the reaction Ru(CH2CHCH2)2(cod)* → Ru(cyclo[CCH2CH2CHCHCH2CH2CH])(CH2CHCH2)2* + H* on Ru(0001) precovered with 7.5 CO per nm² (1.59 nm² cell, cod: 1,5-cyclooctadiene) was studied in RPBE//rev-vdW-DF2 (remark: the barrier may be too high, as the path starts above the reactants' lowest state; the reactant is unbound in this method, so this means little), where its activation energy from the adsorbed reactant equals 2.35 eV.

Within RPBE//rev-vdW-DF2, the reaction CH₃CH₂OH* → CH₃CH₂O* + H* on Ir(111) precovered with 1.9 hfac per nm² (1.61 nm² cell, hfac: hexafluoroacetylacetonate) (remark: the reactant is unbound in this method, so this means little) is found to have an activation energy from the adsorbed reactant of 0.65 eV.

the loss of one O atom from adsorbed MoOCl₄ to the Mo(110) surface, leaving MoCl₄* and O*, at an aluminum precoverage of 14.3 atoms per nm² (A = 1.12 nm²) was studied in optB88-vdW//rev-vdW-DF2 (remark: the same calculation in rev-vdW-DF2 missed its lab check on clean surfaces' barriers; it may split as it lands; the saddle has no imaginary mode on a rigid slab), where its activation energy from the adsorbed reactant equals 0.40 eV.

Within rev-vdW-DF2, the loss of one H atom from adsorbed CH₃CHCHCH₂ to the Rh(100) surface, leaving CH₂CHCHCH₂* and H* (remark: this method missed its lab check) is found to have an activation energy from the adsorbed reactant of 0.28 eV.